Computed values

HSE06 hybrid DFT predicts that Fr2RbBiH3F3 in Fmm2 has an average H nearest-neighbor distance of 2.087 Å.